We ran PBEsol+SOC on intermetallic CeIrAl4Ga2 (space group P4/mmm) (at 3 GPa) and found that its calculated electronic band gap is 0.0 eV.

When AgAl2AsSe2 (space group I-4m2) is calculated with HSE06, the calculated electronic band gap is 1.9 eV.

When hafnium niobium oxide (Hf3Nb2O10) (space group R-3m) is calculated with PBEsol+DMFT, the highest long-lived on-site d-electron moment in the paramagnetic (PM) phase is 0.925 μ_B and the maximum short-time (τ = 0) d-shell moment is 1.477 μ_B.

We ran HSE06 on PtAuSe2 (space group P2/m) and found that its D(E) averaged from about 0.2 eV below to about 0.2 eV above E_F is 0.122 states/eV per atom.